Computed values

When the (110) facet of barium vanadium sulfide (BaVS₃) in #20 (22.9-Å-thick slab) is calculated with DFT-r2SCAN, the surface energy is 0.2 J/m².